Calculated properties

r²SCAN+rVV10//rev-vdW-DF2 gives the elementary step Rh(CH₂CHCH₂)(CO)₂* + O* ⟶ Rh(CH₂CHCH)(CO)₂* + OH* on O-precovered Rh(211) at 7.5 O per nm² (1.07 nm² of surface per periodic cell) (remark: the same calculation in rev-vdW-DF2 missed its lab check on clean surfaces' barriers; the layer rearranges into a higher form than its reference, and a lower one may exist; the slab's lower magnetic state isn't used) an ETS − EIS, with the reactants adsorbed separately as the initial state of 1.15 eV.
r²SCAN+rVV10//rev-vdW-DF2 predicts that CH₂CHCHCH₂* + O* → CH₂CHCHCH* + OH* on Ir(100) (remark: the same calculation in rev-vdW-DF2 missed its lab check) has an ETS − EIS, with the reactants adsorbed separately as the initial state of 0.91 eV.
RPBE//rev-vdW-DF2 predicts that the reaction MoCl4* + SiI3* → MoCl3* + SiClI3* on Mo/Si-terminated tetragonal MoSi2(110) has an ETS − EIS, with the reactants adsorbed separately as the initial state of 1.37 eV.